Within rev-vdW-DF2, substitutional Zr on the W site next to Se vacancy in freestanding 2H-WSe2 monolayer (remark: a lower bound, as the guest's own compounds aren't counted; not checked against measurements) is found to have a formation energy when neutral (W-rich, with Zr from hcp Zr) of 0.83 eV and a formation energy when neutral (Se-rich, with Zr from hcp Zr) of 0.09 eV.

tantalum atom replacing platinum in a free-standing 1T-PtSe2 monolayer was studied in rev-vdW-DF2 (remark: not checked against measurements), where its formation energy when neutral (from bcc Ta and fcc Pt) equals -0.43 eV.